According to rSCAN, LiZrCu2Au2 (Imm2) (remark: doubtful: it includes the strain energy of another functional's geometry) has an excess enthalpy over a mechanical mixture of F-43m LiZrCu4 and F-43m LiZrAu4 of -79.51 meV atom⁻¹.